First-principles data

DFT (r2SCAN) predicts that Sr11Re4O24 in I41/a, No. 88 has an occupation n_5d per Re atom of 3.9, a barycentre of the filled part of the Re 5d band referenced to the valence band edge Ev of -6.75 eV, an occupation n_2p per O atom of 5.0 and a barycentre of the filled part of the O 2p band referenced to the valence band edge Ev of -4.20 eV. DFT (r2SCAN) predicts that Sc6Si2SeS3 in C2/m, No. 12 has a reflectivity at 450 nm of 35 %, a reflectivity at 550 nm of 40 %, a reflectivity at 633 nm of 41 % and a reflectivity at 650 nm of 41 %.